Q: What does HSE06 hybrid DFT give for intermetallic CaZn₂Ga (R-3m, No. 166) (remark: doubtful)?
A: The average vF is 7.968 10⁵ m/s.

Task: estimate the MN15-L result for intermetallic CoAg₃ (Pm-3m, No. 221) (remark: doubtful).
Answer: average vF 6.537 10⁵ m/s and DOS spin polarization near EF -33.35 %

Q: What does r2SCAN meta-GGA give for intermetallic PtBi (P6₃/mmc, No. 194) (on the lattice of PtSb) (remark: doubtful)?
A: The average vF is 9.007 10⁵ m/s.

Task: estimate the BEEF-vdW result for the palladium sulfide PdS (P6₃/mmc, No. 194) (remark: doubtful).
Answer: average vF 3.367 10⁵ m/s

Task: estimate the DFT-LDA result for L12 LaSn3 (Pm-3m).
Answer: average vF 6.290 10⁵ m/s

Task: estimate the DFT (PBEsol) result for intermetallic Ca₂In (I4/mmm, No. 139).
Answer: average vF 5.330 10⁵ m/s

Q: What does r²SCAN+SOC give for Hf2GaC (R3m) (at 8 GPa)?
A: The average vF is 6.269 10⁵ m/s.

Q: What does DFT-LDA give for InBi (P-6m2) (+2% uniaxial strain along [0001], other dimensions held)?
A: The average vF is 9.170 10⁵ m/s.

Q: What does r²SCAN-L give for B2 CoGa (Pm-3m, No. 221) (+3.6% uniaxial strain along [001], other dimensions held)?
A: The average vF is 2.717 10⁵ m/s, the strain energy per atom is 8.354 meV per atom and the uniaxial stress (tension positive) is 6.692 GPa.

Task: estimate the AM05 result for intermetallic Ni₃Ga (I4/mmm, No. 139) (+0.75% uniaxial strain along [110]).
Answer: average vF 1.843 10⁵ m/s

Q: What does r2SCAN meta-GGA give for hcp Rh (P63/mmc) (remark: doubtful)?
A: The average vF is 3.888 10⁵ m/s.

Task: estimate the LDA (VWN) result for the zinc iridium germanide ZnIr₂Ge (Fm-3m, No. 225) (remark: doubtful).
Answer: average vF 3.502 10⁵ m/s

Q: What does HSE12s give for intermetallic NbNi₂Al (P4/mmm, No. 123) (remark: doubtful)?
A: The average vF is 7.000 10⁵ m/s.

Task: estimate the DFT (PBEsol) result for intermetallic WCu₂Zn (P4/mmm, No. 123) (remark: doubtful).
Answer: average vF 6.333 10⁵ m/s

Task: estimate the OFR2 result for intermetallic LiPt₃ (Pm-3m, No. 221) (remark: doubtful).
Answer: average vF 5.117 10⁵ m/s

Q: What does rSCAN give for ordered GaTe₀.₅S₀.₅ (P4/mmm, No. 123) (at 3 GPa)?
A: The average vF is 9.438 10⁵ m/s.